Calculated properties

compound & space group & case & method & remark & result \\
\hline
AlN(0001) with every outermost Al atom capped, 75% by NH2 and 25% by NH3 & - & reaction Ru(acac)2(CO)2 → Ru(acac)2(CO)* + CO (Ru(acac)2(CO)2 = bis(acetylacetonato)dicarbonylruthenium), in-plane cell area 1.00 nm², pressure of the gas 10 Pa & transition-state theory on ωB97M-V//r2SCAN+rVV10 & r2SCAN+rVV10 missed its lab check on sticking probabilities; crowded by its periodic images; the polar slab has an unscreened field; with estimated vibrations & log10 of the net turnover frequency in s⁻¹ at 150 °C, neglecting competing reactions -15.6; log10 of the net turnover frequency in s⁻¹ at 250 °C, neglecting competing reactions -13.4; log10 of the net turnover frequency in s⁻¹ at 350 °C, neglecting competing reactions -11.9; log10 of the net turnover frequency in s⁻¹ at 450 °C, neglecting competing reactions -10.8 \\
Zn-site-doped ZnO (P63mc, [Ga]/([Ga]+[Zn]) = 6.25%, N_Ga = 2.6×10²¹ cm⁻³) & - & without spin-orbit coupling, periodic arrangement of neutral dopant atoms, undoped bulk r2SCAN cell dimensions & TASK on r2SCAN geometries & the same calculation in HSE06 missed its lab check & conductivity effective mass along c (pristine host, rigid-band model, same electron density) 0.545 m0; optical effective mass perpendicular to the c axis (undoped host, rigid bands, same electron concentration) 0.567 m0 \\
bare RuAl(110) & - & surface Ru atom (bonded to H, 6 Al and 4 Ru, and to Al of the adsorbate; 0.1 Å above the adsorbate-free surface's top heavy atom) beside reacted AlHMe2 (split into C2H6Al (on Ru) and H (on Ru)), coverage 1.00 per nm² & RPBE ΔSCF on r2SCAN+rVV10 geometries & its lab check passed, but had no case like this; other products may be lower & binding energy offset of the ruthenium 3d5/2 photoemission peak from the substrate's own peak 0.08 eV \\
diamond-cubic Ge & - & Ge vacancy, at the measured lattice, charge -1, spin 1/2, about Cs symmetry, nucleus: Ge with 4 Ge at 2.45 to 2.49 Å, 2.49 Å from the atom with the most spin, mean of 2 alike & DD-PBE0 on HSE06 geometries & probably depends on the cell's size; sensitive to the k-mesh; rough, as it's sensitive to the k-mesh; the isotropic part lacks core polarization & isotropic ⁷³Ge hyperfine constant -6.31 MHz; uniaxial part (A∥ − A_iso)/2 of the Ge-73 hyperfine tensor -1.94 MHz \\
bare TiN(100) & - & reaction [C6H6N]* + MoOF4 → F* + [C6H6N]MoOF3* at a full inhibitor layer of aniline (bound by aniline → C6H6N* + ½ H2; 4.5 per nm²), 1.78 nm² cell, gas at 10 Pa & transition-state theory on optB88-vdW//r2SCAN+rVV10 & not checked against measurements; from a constrained structure, not a true saddle; the adsorbed precursor is ionized, so this holds only at about one per cell; the top may be a constrained point on the way into the layer; with estimated vibrations & log10(k/s⁻¹) from the adsorbed state at 400 °C 0.3 \\
gas-phase reaction HfCpMe3 → HfCpMe2 + Me & - & - & a collision-limit estimate on r2SCAN-D4//PBE0-D3(BJ) & not checked against measurements & log₁₀ of the upper-bound high-pressure-limit rate coefficient in s⁻¹ at 200 °C -14.6; log₁₀ of the upper-bound high-pressure-limit rate coefficient in s⁻¹ at 300 °C -8.8; log₁₀ of the upper-bound high-pressure-limit rate coefficient in s⁻¹ at 400 °C -4.7 \\
α-quartz SiO2 & P3_221, No. 154 & N–F complex (N_O–F_i), charge -1, spin 1/2, about C1 symmetry, nucleus: F with 1 Si at 1.72 Å, part of the defect, 2.22 Å from the atom with the most spin & PBEsol on HSE06 geometries & in a test radical the isotropic part was over 25% off the all-electron value & a_iso(¹⁹F) 148 MHz; axial component b of the fluorine-19 hyperfine interaction (A∥ = a_iso + 2b) 207 MHz \\
CH3/Ru(0001) with 6.9 CH3 nm⁻² preadsorbed & - & lateral cell area: 1.02 nm² & optB88-vdW//rev-vdW-DF2 & the same calculation in rev-vdW-DF2 missed its lab check on clean surfaces & adsorption energy E_ads (negative = bound) -2.04 eV; change in adsorption energy relative to the clean surface (positive = weaker binding) 0.29 eV \\
Mo & Im-3m, No. 229 & foreign In atom on the (110) crystal face, surface: vicinal (5 4 -1) (no reconstruction), step-edge direction: [1-11], terrace width: 11.5 Å, coverage: 1 In per 8.1 Å of step & r2SCAN+rVV10 on rescaled PBEsol geometries & not checked against measurements & step-edge binding energy Eb (most favourable terrace site to most favourable step site, positive for attraction to the step) 0.14 eV; step energy change Δβ per unit length (In moved from terrace to step) -17 meV/Å; dilute-limit Boltzmann estimate of log10(best step site occupancy/best terrace site occupancy) at 25 °C 2.3; dilute-limit Boltzmann estimate of log10(best step site occupancy/best terrace site occupancy) at 200 °C 1.5; dilute-limit Boltzmann estimate of log10(best step site occupancy/best terrace site occupancy) at 400 °C 1.0 \\
amorphous HfO2 with 6.7 OH/nm² & - & tetrakis(dimethylamido)hafnium adsorbed on a full inhibitor layer of iodoethane (bound by EtI → C2H5* + I*; 1.7 per nm²), slab cell with a surface area of 1.19 nm² & r2SCAN+rVV10 & crowded by its periodic images; one patch of a glass that a learned potential made & nearest-neighbor distance from the molecule's Hf to inhibitor I 3.16 Å; nearest-neighbour distance from the molecule's Hf to surface O 2.32 Å; nearest-neighbour distance from the molecule's N to surface Hf 2.27 Å; precursor Hf height relative to the top of the undisturbed layer (highest heavy atom) 0.8 Å; Q_Bader(adsorbate) 0.03 e \\
non-crystalline InGaZnO4 formed by cooling at 3 kelvin per picosecond & - & O atom (bonded to 1 In, 2 Ga and 1 Zn at 1.90 to 2.36 Å), pristine, quenched model 5 & r2SCAN & such values missed their lab check; a learned potential made the glass & C_Q(¹⁷O) 4.79 MHz; electric field gradient asymmetry parameter 0.87 \\
the gas-phase dissociative ionization e⁻ + NHBr2 → NHBr⁺ + Br + 2 e⁻ & - & - & B2GP-PLYP-D3(BJ)//ωB97X-D3(BJ) & not checked against measurements; a ground state's spin is unsure & thermochemical onset at 0 K 11.73 eV \\
S on the Ni site at the (011) twin boundary in MnP-type NiSi & - & Ni-site substitution at the loosest site, GB area per solute 0.66 nm² & r2SCAN & not checked against measurements & E_seg relative to a substitutional site in bulk NiSi (negative if bound) -0.23 eV \\
wurtzite BeO & - & Be-site vanadium & r2SCAN with HSE06 band edges & less sure for a partly filled d or f shell; the host's gap may be too narrow; this method missed its lab check & (+1/+2) double donor level above the valence band 2.29 eV; (+1/+2) double donor level below the conduction band 7.28 eV; (0/+1) donor level above the valence band 5.41 eV; (0/+1) donor level below the conduction band 4.16 eV; (-1/0) acceptor level above the valence band 7.54 eV; (-1/0) acceptor level below the conduction band 2.02 eV \\
adlayer of iPr-dad on Si-terminated NiSi2(111) & - & 1.54 nm² cell, iPr-dad: 1,4-diisopropyl-1,4-diazabutadiene & rev-vdW-DF2 & not checked against measurements & integral adsorption energy per adsorbate at 0.7 nm⁻² (negative if bound) -2.68 eV; integral adsorption energy per adsorbate at 1.3 nm⁻² (negative if bound) -2.75 eV; integral adsorption energy per adsorbate at 2.0 nm⁻² (negative if bound) -2.01 eV \\
one Na atom on a free-standing octahedral (1T) ZrS2 monolayer missing one S atom from the upper face and a nearest S atom from the lower face & - & - & RPBE on r2SCAN+rVV10 geometries & the same calculation in r2SCAN+rVV10 missed its lab check; the empty opening is metastable & energy at the penetration transition state, referenced to the free atom -0.21 eV; relative energy of the pass-through transition state (zero: adatom on pristine sheet) 2.03 eV \\
the Al adatom on Al-terminated θ-CuAl2(211) & - & ideal cut, lowest-energy termination & r2SCAN & this method missed its lab check on pure metals' adatoms; this ideal face wouldn't be stable in equilibrium & migration barrier along [-111] 0.78 eV; migration energy barrier transverse to [-111] 1.00 eV \\
the reaction Ta(N(CH3)2)5* → Ta(N(CH3)2)4* + N(CH3)2* on Al-terminated Al3Ta(110) & - & - & optB88-vdW//rev-vdW-DF2 & this method puts whole depositions too far uphill & energy of reaction with all species adsorbed separately -1.77 eV \\
interstitial H in a non-crystalline In-Ga-Zn mixed oxide (In:Ga:Zn = 1:1:2 by moles of metal) & - & charge: +1, geometry: hydroxyl, O–Ga: 1.90 Å, O–In: 2.31 Å, H to next O: 1.82 Å & r2SCAN & a learned potential made the glass; this method's wavenumbers just missed their lab check & O-H stretching vibration wavenumber without anharmonic correction 3292 cm-1; r(O–H) 0.989 Å; Bader charge of H 0.62 e \\
WSi2 & - & step edge parallel to [1-11] between (110) terraces, C11b structure, unreconstructed, one layer high, from the vicinal (2 1 -1) surface with terraces 5.9 Å wide, third lowest-energy edge termination in PBEsol at midway chemical potentials, whose least coordinated atom is W with 5 neighbours, with 1 fewer Si atom per period than the crystal and its terraces would have & PBEsol & such dipoles came out smaller than the few measured ones & step-induced dipole moment μ per edge repeat (μ > 0 lowers the work function) 0.398 D \\
structurally distorted (100)-oriented cubic TaN with a bare surface & - & O atom (bonded to C, and to Ta of the surface; O-C 1.20 Å, O-surface Ta 2.27 Å; one of 2 alike) of intact adsorbed Mo(CO)6, adsorbed at an areal density of 0.65/nm² & r2SCAN on r2SCAN+rVV10 geometries & the thin slab distorts; the surface is metastable, as it has a lower form & atoms-in-molecules (AIM) charge on O in the ground state -1.26 e; Bader charge on core-ionised O, counting the hole's positive charge -0.79 e; Bader electrons gained by the adsorbate upon core-hole creation (overestimates the charge transfer) 0.81 \\
an adlayer of atomic F on Ru/Si-terminated CsCl-type RuSi(110) & - & 0.97 nm² cell & RPBE//rev-vdW-DF2 & not checked against measurements & average formation energy per adsorbate at a coverage of 1.0 nm⁻², relative to gas-phase F2 -3.33 eV; average formation energy per adsorbate at a coverage of 4.1 nm⁻², relative to gas-phase F2 -3.23 eV; average formation energy per adsorbate at a coverage of 6.2 nm⁻², relative to gas-phase F2 -3.18 eV; average formation energy per adsorbate at a coverage of 8.2 nm⁻², relative to gas-phase F2 -3.12 eV \\
Hf0.75Zr0.25O2 in the tetragonal P42/nmc structure with Sr replacing 3.12% of the cations, charge-balanced by vacancies on 1.56% of the O sites & - & fully relaxed Hf23Zr8SrO63 supercell, one special quasi-random structure & LDA & not checked against measurements; the tetragonal cell is distorted, and is tetragonal only on average & min(apc, bpc, cpc) 5.047 Å; middle pseudocubic lattice parameter 5.055 Å; longest pseudocubic lattice constant 5.078 Å \\
loss of one H atom from adsorbed CH3CH(CH3)NCHCNC(CH2)CH2 to the Ni(111) surface, leaving CH3CH(CH2)NCHCNC(CH2)CH2* and H* & - & - & RPBE//rev-vdW-DF2 & not checked against measurements & energy of reaction with all species adsorbed separately 0.53 eV \\
zinc-blende BN & - & B-site Be, in the q = -1 charge state & HSE06 & - & Be self-force constant (same in all directions) 24.6 eV/Å² \\
F2 on Si(100)-(2×1) where every dimer carries one NH2 on one atom and one H on the other, the NH2 always on the same side of the row & - & coverage 0.85 per nm², reacted: split into 2 × F (on Si), 1 F-F bond opened & r2SCAN+rVV10 & - & dispersion component of the adsorption energy from the nonlocal correlation functional -0.12 eV \\
Cu interstitial in a-Hf2Si2O5N2 & - & charge state 0, averaged over cells & DD-PBE0 on r2SCAN geometries & not checked against measurements; a learned potential made the glass; charge or spin leaves the guest in some cells & migration barrier over 10 Å from the lowest-energy site 1.50 eV \\
ZrSiO4 & I41/amd & F on O's site next to interstitial H, in its lowest form at each charge & HSE06 & the pair may not be bound; not checked against measurements & ε(+2/0) − E_VBM at ΔV/V = -1.5% (hydrostatic) 3.944 eV; ε(+2/0) − E_VBM at ΔV/V = +1.5% (hydrostatic) 3.986 eV; (+2/0) charge transition level above the VBM at -2% biaxial strain in the (001) plane 3.895 eV; (+2/0) charge transition level above the VBM at +2% biaxial strain in the (001) plane 4.019 eV; CTL (+2/0) from the valence band edge at -1% strain, [100] uniaxial loading, most favourable orientation 3.988 eV; CTL (+2/0) from the valence band edge at +1% strain, [100] uniaxial loading, most favourable orientation 4.020 eV \\
bare Cu(111) & - & reaction Ru(chd)(CO)3 → Ru(chd)(CO)2* + CO* (Ru(chd)(CO)3 = tricarbonyl(1,3-cyclohexadiene)ruthenium), 0.88 nm² cell & optB88-vdW//r2SCAN+rVV10 & r2SCAN+rVV10 missed its lab check on barriers; a lower, reacted state exists & activation energy Ea referenced to the adsorbed state 0.19 eV \\
homogeneous gas reaction BCl3 + SiH3 → BCl2 + SiH3Cl (abstraction route) & - & - & ωB97X-D3(BJ) & - & first reactant's reacting B–Cl bond length 1.74 Å; B–Cl Mayer bond order in the first reactant (reacting bond) 1.33; Hirshfeld partial charge on the B atom of the first reactant 0.16 e \\
aqueous cleavage of the Ge-Ge bond of GeH3-GeH3 (a cluster model of germanium) by F⁻ & - & 3 more waters included explicitly, 1 mol dm⁻³ etchant, proceeds directly with no adduct & r2SCAN-D4/SMD//B3LYP-D4 & this method missed its lab check; no saddle was found, so a constrained structure stands in for it & G_rel of the first TS (Ge-F forming, Ge-Ge breaking) at 25 °C, referenced to the free reactants 138.1 kJ/mol; Gibbs free energy of TS2 (Ge–O bond formation) relative to the separated reactants at 25 °C 139.0 kJ/mol \\
4H-SiC & P63mc & Na on Si's site, 4H polytype, quasi-cubic (k) Si site, neutral, 3 unpaired electrons, 1e20 defects/cm³ & PBEsol (partly with r2SCAN force constants) + T-matrix and Boltzmann transport & the same calculation in r2SCAN missed its lab check; leaves out scattering by the defect's spin or reorientation; the change in the bonds probably reaches beyond the atoms calculated; from a small supercell, whose images affect the defect strongly & mean defect scattering rate of 2 THz phonons 0.85 ns⁻¹; mean defect scattering rate of 3 THz phonons 5.6 ns⁻¹; mean defect scattering rate of 4 THz phonons 41 ns⁻¹; mean defect scattering rate of 6 THz phonons 140 ns⁻¹; mean defect scattering rate of 8 THz phonons 130 ns⁻¹; mean defect scattering rate of 12 THz phonons 130 ns⁻¹ \\